Calculated properties

At the DFT-PBE level, YScIn2N4 (Cm) shows a calculated smallest direct gap of 1.118 eV.